Simulation summary

A Ti_{Hf}-v_{O} pair in monoclinic hafnium oxide (charge -1, spin 1/2, on the O site with 3 Hf at a mean 2.08 Å, about C1 symmetry, nucleus: O with 3 Hf at 2.10 to 2.18 Å and 1 Ti at 2.41 Å, 2.41 Å from the atom with the most spin) was studied in HSE, where its isotropic part of the ¹⁷O hyperfine tensor equals -5.48 MHz, its uniaxial hyperfine constant b of the oxygen-17 nucleus (A∥ = a + 2b) equals -0.67 MHz, its ¹⁷O quadrupole coupling constant equals -0.68 MHz, its quadrupole asymmetry parameter equals 0.60, its spin density integrated over the atom's Voronoi cell equals 0.009 electrons and its Ns↑ − Ns↓ in the atom's PAW sphere equals 0.001 electrons. Within DD-PBE0 on HSE06 geometries, the point defect Zr_{Si} in α-quartz silica (charge -1, spin 1/2, about C2 symmetry, nucleus: O with 2 Si at 1.60 to 1.63 Å, 3.56 Å from the atom with the most spin, mean of 2 alike) (remark: a lower, rearranged state exists) is found to have an isotropic part of the ¹⁷O hyperfine tensor of -12.7 MHz, a uniaxial hyperfine constant b of the oxygen-17 nucleus (A∥ = a + 2b) of -0.81 MHz, a ¹⁷O quadrupole coupling constant of -5.58 MHz and a spin density integrated over the atom's Voronoi cell of 0.023 electrons.